CoIrPd6Zn8 [I4/mmm] was studied in r2SCAN, where its density of states within about 0.4 eV of the Fermi energy equals 0.343 states/eV per atom.